Crystal; Space group; Case; Functional; Lattice constant a [Å]; Lattice constant c [Å]; Density [g/cm³]; Mean distance to the nearest neighbour [Å]; Shortest distance from Cr to its first shell of neighbours [Å]; Longest distance from Cr to its first shell of neighbours [Å]
hexagonal chromium iron boride CrFeB₄; No. 187; uniaxial strain ∥ [1-100]: -2%; DFT (PBEsol); 2.740; 6.936; 5.480; 1.863; 2.124; 2.127